First-principles data

Crystal & Symmetry & Theory & Result \\
\hline
NbFe$_2$B & Cmcm & r²SCAN & number of electrons in occupied 4d states per Nb atom 4.3; occupied Nb 4d band centre relative to E$_F$ -2.75 eV; number of electrons in occupied 3d states per Fe atom 6.7; occupied Fe 3d band centre relative to E$_F$ -2.66 eV; number of electrons in occupied 2p states per B atom 2.7; occupied B 2p band centre relative to E$_F$ -4.07 eV \\
MgFeAs & P4/nmm & r²SCAN & number of electrons in occupied 3d states per Fe atom 6.8; occupied Fe 3d band centre relative to E$_F$ -3.06 eV; number of electrons in occupied 4s states per As atom 1.7; occupied As 4s band centre relative to E$_F$ -12.14 eV; number of electrons in occupied 4p states per As atom 4.6; occupied As 4p band centre relative to E$_F$ -4.19 eV \\
Y$_2$Co$_2$Ag & Cmmm & r²SCAN & number of electrons in occupied 4d states per Y atom 2.2; occupied Y 4d band centre relative to E$_F$ -2.08 eV; number of electrons in occupied 3d states per Co atom 7.9; occupied Co 3d band centre relative to E$_F$ -2.27 eV; number of electrons in occupied 4d states per Ag atom 9.8; occupied Ag 4d band centre relative to E$_F$ -5.07 eV \\
Zr$_5$CSb$_3$ & P6$_3$/mcm & r²SCAN & number of electrons in occupied 5p states per Sb atom 3.5; occupied Sb 5p band centre relative to E$_F$ -4.05 eV \\
LaIrSn3 & Pmn21 & r²SCAN & number of electrons in occupied 5s states per Sn atom 1.4; occupied Sn 5s band centre relative to E$_F$ -7.30 eV; number of electrons in occupied 5p states per Sn atom 2.5; occupied Sn 5p band centre relative to E$_F$ -2.68 eV \\
TlVO2(TeO3) & Pna21 & r²SCAN & number of electrons in occupied 5s states per Te atom 1.3; occupied Te 5s band center relative to the valence band maximum -8.12 eV; number of electrons in occupied 5p states per Te atom 1.8; occupied Te 5p band center relative to the valence band maximum -4.21 eV; number of electrons in occupied 2p states per O atom 4.8; occupied O 2p band center relative to the valence band maximum -2.65 eV \\
La2AgAu4Al3 & P-4m2 & r²SCAN & number of electrons in occupied 5d states per La atom 2.1; occupied La 5d band centre relative to E$_F$ -2.38 eV; number of electrons in occupied 4f states per La atom 0.2; occupied La 4f band centre relative to E$_F$ -1.88 eV; number of electrons in occupied 4d states per Ag atom 9.8; occupied Ag 4d band centre relative to E$_F$ -4.92 eV \\
PaUAs4 & P4mm & r²SCAN & number of electrons in occupied 4s states per As atom 1.5; occupied As 4s band centre relative to E$_F$ -10.58 eV; number of electrons in occupied 4p states per As atom 3.3; occupied As 4p band centre relative to E$_F$ -2.78 eV \\